| Compound | Symmetry | Case | Method | Surface formation energy [J/m²] |
|---|---|---|---|---|
| GaNi₆Ta | P4/mmm, No. 123 | (112)-oriented surface, NM calculation | DFT-r2SCAN | 2.29 |
| SbSe₃Y | Pnma, No. 62 | (100)-oriented surface | DFT-r2SCAN | 0.21 |
| Tm13In2 | C2/m | (010) surface | DFT-r2SCAN | 1.13 |
| AsS₃Sb | Pnma, No. 62 | (103)-oriented surface | r2SCAN+D4 | 0.21 |
| Ca₂GePd₃ | R3̄m, No. 166 | (202̄5)-oriented surface | DFT-r2SCAN | 1.03 |
| LiNi6Ga6 | P6/mmm | (0001) surface, no spin | DFT-r2SCAN | 1.41 |
| DyHf4N6 | Cmcm | (130) surface | DFT-r2SCAN | 1.70 |
| GeInTe | R3̄m, No. 166 | (0001)-oriented surface | DFT-r2SCAN | 0.03 |
| Cu₂Si₃Zr₂ | P4/nmm, No. 129 | (113)-oriented surface | DFT-r2SCAN | 1.79 |
| Cu5Sn2Te7 | C2 | (20-1) surface | RPBE | 0.20 |
| Ag₂BGaS₄ | I4̄, No. 82 | (102)-oriented surface | r2SCAN+rVV10 | 0.58 |
| HfI₂Se₂ | C2/m, No. 12 | (112̄)-oriented surface | DFT-r2SCAN | 0.08 |
| Hf6ZrTi | P-6m2 | (10-10) surface | DFT-r2SCAN | 2.00 |
| NiRuSc | Imma, No. 74 | (211)-oriented surface, NM calculation | DFT-r2SCAN | 2.17 |
| K4Au7Ge2 | R-3m | (0001) surface | DFT-r2SCAN | 0.33 |
| B32 LiZn | - | (100)-oriented surface | DFT-r2SCAN | 0.91 |